First-principles data

a free-standing (100) film of 6 cation layers cut from rutile (P42/mnm) TiO2 (2×2 cell, with 1 × (O replaced by 2 Cl) on each face per 54 Å² cell) was studied in r2SCAN+rVV10 (remark: not checked against measurements), where its polar displacement of the cations relative to the anions in the film's middle (in-plane magnitude) equals 0.052 Å and its polar displacement of the cations relative to the anions in the film's middle (out-of-plane magnitude) equals 0.001 Å.
a free-standing (001) film of 3 cation layers cut from β (C2/m) Ga2O3 (indexed on a 12.2 × 3.0 × 5.8 Å cell, bare) was studied in r2SCAN+rVV10 (remark: not checked against measurements; it may have no barrier to the lower form; only metastable), where its polar displacement of the cations relative to the anions in the film's middle (in-plane magnitude) equals 0.021 Å.